Simulation summary

We ran LAK on r2SCAN geometries on a Zn atom (neighbours O at 1.92 and 2.00 Å; nearest metal Zn at 2.74 Å; 1.84 Å from the defect) with the most spin in its sphere at an O vacancy (charge +1; the missing O was bonded to 1 Ga and 2 Zn; nearest metals Zn at 1.8 Å, Zn at 2.6 Å, Ga at 3.5 Å, Zn at 3.6 Å and Zn at 3.6 Å) in amorphous InGaZnO4 (remark: not checked against measurements; a learned potential made the glass; it may ionize in a larger cell; the isotropic part lacks core polarization; this form is never the stable one in HSE06) and found that its isotropic ⁶⁷Zn hyperfine coupling is 721 MHz, its principal ⁶⁷Zn hyperfine value (smallest in size) is 712 MHz, its principal ⁶⁷Zn hyperfine value (middle in size) is 712 MHz and its principal ⁶⁷Zn hyperfine value (largest in size) is 739 MHz.

We ran transition-state theory on HSE06-D3(BJ)//r2SCAN+rVV10 on the reaction O-Hf(NEtMe)2(OH)* + H2O → O-Hf(NEtMe)(OH)2* + HNEtMe (co-reactant's ligand exchange; following O-H* + Hf(NEtMe)4 → O-Hf(NEtMe)3* + HNEtMe and then O-Hf(NEtMe)3* + H2O → O-Hf(NEtMe)2(OH)* + HNEtMe; the grafted Hf is bonded to one O and one OH of the surface) on α-cristobalite SiO2(101) with 4.9 single silanols per nm² (1.63 nm² cell) (remark: r2SCAN+rVV10 missed its lab check on barriers; a lower path may exist) and found that its log10 of the rate constant of crossing the barrier in s⁻¹ (from the adsorbed state, 300 °C) is 7.4 and its log10 of the rate constant of crossing the barrier in s⁻¹ (from the adsorbed state, 400 °C) is 8.1.